Calculated properties

Na–K pair (neutral atoms, isolated), lowest-energy state found, μ > 0 for K(δ+) polarity / scalar-relativistic r2SCAN / dipole moment (0.125 Å apart) 4.33 D / dipole moment (0.15 Å apart) 4.28 D / dipole moment (0.2 Å apart) 4.35 D / dipole moment (0.25 Å apart) 4.25 D / dipole moment (0.3 Å apart) 1.40 D / dipole moment (0.35 Å apart) 0.25 D
Fe–Rb pair (neutral atoms, isolated), lowest-energy state found, μ > 0 for Rb(δ+) polarity / scalar-relativistic r2SCAN / dipole moment (0.6 Å apart) -2.48 D / dipole moment (0.7 Å apart) -3.32 D / dipole moment (0.8 Å apart) 2.04 D / dipole moment (0.9 Å apart) 0.46 D / dipole moment (1 Å apart) -0.22 D / dipole moment (1.1 Å apart) -0.58 D
gaseous [Li(NEt2)]2 / PBE0-D3(BJ) / dipole moment 0.33 D / HOMO energy -4.98 eV / theoretical HOMO-LUMO gap 4.43 eV / zero-point energy 728.0 kJ/mol / standard entropy at 298 K 538 J/(mol K) / harmonic wavenumber of the strongest infrared band 2896 cm-1
Ir–Bi pair (neutral atoms, isolated), lowest-energy state found, μ > 0 for Bi(δ+) polarity / scalar-relativistic r2SCAN / dipole moment (1 Å apart) 2.41 D / dipole moment (1.1 Å apart) 1.85 D / dipole moment (1.2 Å apart) 1.66 D / dipole moment (1.3 Å apart) 1.62 D / dipole moment (1.4 Å apart) 1.50 D / dipole moment (1.5 Å apart) 0.61 D